Computed values

[SevenNet-l3i5 (machine-learned potential)] ordered PbHf₀.₅Ti₀.₅O₃ in Fm3̄m, (001) biaxial strain, ε = +2.25%: strain-induced change in total energy = 12.59 meV/atom, average in-plane normal stress (+ tensile, − compressive) = 6.413 GPa
[DFT (PBE)] In4N3Cl3 in Cm, -1% biaxial strain in the (001) plane: strain-induced change in total energy = 0.926 meV/atom, average in-plane normal stress (+ tensile, − compressive) = -0.671 GPa
[SevenNet-0 (machine-learned potential)] ordered Mg₀.₆₂₅Zn₀.₃₇₅O in R3m, (0001) biaxial strain, ε = -1%: strain-induced change in total energy = 2.093 meV/atom, average in-plane normal stress (+ tensile, − compressive) = -3.439 GPa
[DFT (PBEsol)] orthorhombic tridymite (silica) in C222₁, (001)-plane biaxial strain: +1.5%, cell clamped out of plane: strain-induced change in total energy = 0.896 meV/atom, average in-plane normal stress (+ tensile, − compressive) = 0.964 GPa